Computed values

## AgBP2S6 (space group C2), free-standing 2D crystal, 3 ML
r2SCAN+rVV10 results
ionization potential (IP): 5.89 eV

## GeSi3 (space group R3m), (11-20) surface, 3.9 Å film, hydrogen-capped
DFT (PBEsol) results
ionization potential (IP): 5.03 eV